Calculated properties

HSE06+D3(BJ) run on C12H24N2S2 (P-1, triclinic), at 1.5 GPa finished: theoretical smallest valence-to-conduction band gap at the same k-point = 3.052 eV, hole eff. mass (directional harmonic avg.) = 5.798 m₀
PBE0 run on Li2InAsI6 (R-3, rhombohedral) finished: theoretical smallest valence-to-conduction band gap at the same k-point = 2.731 eV
r²SCAN+D3(BJ) run on Sb2S7 (P-1), -2% biaxial strain in the (001) plane finished: theoretical smallest valence-to-conduction band gap at the same k-point = 1.303 eV
TPSSh run on tellurium trioxide (P-42_1c, tetragonal) finished: theoretical smallest valence-to-conduction band gap at the same k-point = 1.357 eV, median energy of optical excitations = 7.217 eV
HSE12s run on zircon-type LuVO4 (I41/amd), +3% biaxial strain in the (001) plane finished: theoretical smallest valence-to-conduction band gap at the same k-point = 4.895 eV; vs expt.: unstrained LuVO4 (I41/amd): band gap = 3.8 eV (single crystal)
DD-RSH-CAM run on ordered Rb2Zr0.5Ti0.5P2 (I222, orthorhombic) finished: theoretical smallest valence-to-conduction band gap at the same k-point = 1.562 eV
DSH run on SiSeS (Pccm, orthorhombic) finished: theoretical smallest valence-to-conduction band gap at the same k-point = 4.390 eV
M08-HX run on ordered K0.5Rb0.5CuC2 (P4/mmm, tetragonal) finished: theoretical smallest valence-to-conduction band gap at the same k-point = 5.247 eV, median energy of optical excitations = 9.056 eV
PBE0 run on C18H10F3NO6S4 (P-1, triclinic), at 2 GPa finished: theoretical smallest valence-to-conduction band gap at the same k-point = 2.400 eV
HSE run on Li4Pb2S5O (Cm, monoclinic), on the lattice of Li4Ge2S5O finished: theoretical smallest valence-to-conduction band gap at the same k-point = 1.376 eV, hole eff. mass (directional harmonic avg.) = 0.816 m₀
r²SCAN+D4 run on LiLa2AgO2Se2 (P-4m2, tetragonal) finished: theoretical smallest valence-to-conduction band gap at the same k-point = 2.492 eV
r²SCAN run on ordered In0.6Al0.4As0.4Sb0.6 (Cm, monoclinic), -1% biaxial strain in the (001) plane finished: theoretical smallest valence-to-conduction band gap at the same k-point = 0.519 eV